Calculated properties

- CaGe$_{2}$O$_{5}$ (P-1, no. 2), $\mathrm{Si_{O}}$ center (site 1 of 5), 1 in every 20 substituted: r2SCAN+D3(BJ) substitution energy 6.03 eV